[r2SCAN] TiSi2C3 [Imm2]: m_e* = 0.38 m_0
[r²SCAN+D3(BJ)-ATM] ordered Hf0.8Ti0.2S2 [P-3m1, No. 164], Sb replacing Ti (Sb_Ti), 1 of 4 replaced (remark: doubtful: the moment doesn't fit the electron count, so bands are partly filled on this k-mesh): total magnetization of the cell = 0.771 μB, maximum atom-resolved spin moment = 0.117 μB
[HSE06] Cu9ZnGa2 [P4/mmm, No. 123], neutral vacant Cu site (Va_Cu) (site 2 of 4), 48 atoms per supercell, pure elements as reference (remark: doubtful: it includes the strain energy of another functional's geometry): formation energy = 0.77 eV
[HSE06] Ta5Ru3 [P4/mmm, No. 123]: density of states N(E) averaged over approximately E_F ± 0.2 eV = 0.860 states/eV per atom
[MACE-MPA-0 (machine-learned potential)] Ni2Si (dinickel silicide) [Fm-3m, No. 225], (1 1 1)-oriented surface, d_slab = 15.2 Å: surface energy σ = 1.43 J/m^2
[HSE06] Ta2VO6 [P42/mnm], Li substituting for V, 1 in 4 (remark: not the ground state; doubtful: the cell's symmetry or starting geometry may have kept it from a lower structure): computed widest band gap in the vicinity of the Fermi level = 1.252 eV, computed highest occupied to lowest unoccupied eigenvalue gap = 0.000 eV
[GAM] (1 0 0) LaRhGeO surface [P4/nmm, No. 129], d_slab = 6.2 Å: E_vac − E_F = 3.34 eV
[PET-MAD-S 1.6 (machine-learned potential)] Ti5Ru4Cu [P4/m, No. 83]: cell volume per atom = 14.5 Å^3/atom
[HSE06] (1 0 0) ordered AlP0.4Sb0.6 surface [Imm2, No. 44], d_slab = 8.3 Å: conduction band minimum below the vacuum level = 3.98 eV
[r2SCAN] (1 0 0) Sc3CAs surface [Cmcm, No. 63], d_slab = 3.5 Å: mean distance to the closest neighbouring atom = 2.205 angstrom, extent of the slab's atomic coordinates along the surface normal = 2.391 angstrom, shortest interatomic contact = 2.026 angstrom
[MS0] niggliite (PtSn), Co replacing Sn (Co_Sn), 1 of 16 replaced: density of states N(E) averaged over approximately E_F ± 0.4 eV = 0.387 states/eV per atom, spin polarization ratio near the Fermi energy = -9.54 %, total magnetization of the cell = 2.512 μB, maximum atom-resolved spin moment = 2.343 μB
[PET-OMat-S (machine-learned potential)] Ce2YCd9 [Immm, No. 71]: aggregate shear-wave velocity V_S = 1.627 km s⁻¹, θ_D from the mean sound velocity = 187.3 K
[PBEsol] V3Mn4Si [R-3m, No. 166], Pb replacing Si (Pb_Si), 1 of 4 replaced: energy of substitution = 4.20 eV
[PBEsol] TaWSi [Ima2, No. 46]: cell volume per atom = 15.1 Å^3/atom
[HSE06] Cu2CdSiS4 [Pmn21, No. 31], Sb replacing Cd (Sb_Cd), 1 of 4 replaced: energy of substitution = 2.82 eV
[PBEsol] TaW2MoAs6 [Cm, No. 8], neutral vacant W site (Va_W) (8-fold site), 30 atoms per supercell, pure elements as reference: formation energy = 2.17 eV
[mBEEF] Nb6VPd [I4/mmm, No. 139], Ta replacing vanadium (Ta_V), 1 of 4 replaced (remark: doubtful: it includes the strain energy of another functional's geometry): energy of substitution = -0.16 eV
[GAM] (0 1 0) ZrCuGa surface [Pnma, No. 62], d_slab = 4.1 Å: density of states N(E) averaged over approximately E_F ± 0.2 eV = 1.004 states/eV per atom
[vdW-DF-cx] Hf4ZrTi3O4 [Cm] (remark: doubtful: it includes the strain energy of another functional's geometry): E_f = -1.91 eV atom⁻¹
[HSE06+D3(BJ)] Ca3Cu2O4Br2 [I4/mmm, No. 139], sheet, number of layers: 1: E_vac − E_F = 5.81 eV
[optB86b-vdW] (0 1 0) AuGaSe2 surface [Pna21, No. 33], d_slab = 8.5 Å: computed energy band gap = 1.65 eV
[HSE06] (0 1 0) WMo2Ge6 surface [Immm, No. 71], d_slab = 4.1 Å: density of states N(E) averaged over approximately E_F ± 0.2 eV = 0.812 states/eV per atom
[HSE06] Sc4PtIn3 [P4/mmm] (remark: doubtful: it includes the strain energy of another functional's geometry): E_f = -0.73 eV atom⁻¹
[HSE06] Sc3Ga [Pm-3m, No. 221], Si replacing Ga (Si_Ga), Si doping level: 25%: density of states N(E) averaged over approximately E_F ± 0.4 eV = 1.087 states/eV per atom